Calculated properties

Task: estimate the r2SCAN+rVV10//rev-vdW-DF2 result for Ru(CO)$_4$ adsorbed on Ru(0001) with a precoverage of 3.9 CO nm⁻² (in-plane cell area 1.02 nm²) (remark: the same calculation in rev-vdW-DF2 missed its lab check on clean surfaces; a ligand is bound by another atom than usual; an adsorbed state may be short-lived; it may split as it lands).
Answer: adsorption energy penalty vs. the clean surface (positive = weaker binding) 0.12 eV

Task: estimate the rev-vdW-DF2 result for Rh(Me-amd)(CO)2 adsorbed on Rh(111) precovered with 11.4 Al per nm² (1.57 nm² cell, Me-amd: N,N'-dimethylacetamidinate) (remark: this method missed its lab check on clean surfaces; the surface itself rearranges; the layer rearranges into a higher form than its reference, and a lower one may exist; an adsorbed state may be short-lived; it may split as it lands; a ligand is bound by another atom than usual; the layer has a lower arrangement that the search missed; the search may have missed a lower arrangement of the layer; it binds differently on the clean surface).
Answer: adsorption energy penalty vs. the clean surface (positive = weaker binding) -0.11 eV

Q: What does rev-vdW-DF2 give for CH$_2$ adsorbed on the Mo(110) surface with 2.3 preadsorbed EtCp ligands per nm² (in-plane cell area 1.75 nm²) (remark: this method missed its lab check on clean surfaces; the clean surface's cell may differ in width)?
A: The adsorption energy penalty vs. the clean surface (positive = weaker binding) is 0.08 eV.

Q: What does rev-vdW-DF2 give for CH$_3$O on MeCp-covered Ir(111) (MeCp coverage 1.9 nm⁻²) (in-plane cell area 1.61 nm²) (remark: this method missed its lab check on clean surfaces; the clean surface's cell may differ in width)?
A: The adsorption energy penalty vs. the clean surface (positive = weaker binding) is 0.00 eV.